Simulation summary

Crystal & Symmetry & Method & Remark & Energy of mixing from Ag5F4Br and Na5F4Br in the I4/m structure [meV/atom] \\
\hline
Ag2Na3F4Br & Cm, No. 8 & r2SCAN meta-GGA & doubtful: the cell and its end members may not have kept one structure & 11.65 \\